## Ag4 Cu2 Fr2 S1 Te3 in #8
DFT (r2SCAN) results
electron band mass: 0.53 m_e

## Cd3 Mg1 Se4 in #215
HLE17 results
electron band mass: 0.18 m_e

## Al2 As1 Ga3 P3 Sb1 in #5
DFT (PBEsol) results
electron band mass: 0.16 m_e

## Ba1 Ca2 Sn2 Sr1 in #31
DFT (r2SCAN) results
electron band mass: 0.25 m_e

## Li2 Ra1 Se4 Sn1 in #121
TASK results
electron band mass: 0.59 m_e

## Ge4SSe3 in Cmc21, sheet, 2 layers
HLE16 results
electron band mass: 0.24 m_e

## F6 K3 La1 in #12
HISS+SOC results
electron band mass: 0.62 m_e

## Ba3SrTaNbO9 in P3m1
DFT (r2SCAN) results
remark: doubtful: the result may have an error that comes from the set-up or the analysis
electron band mass: 0.93 m_e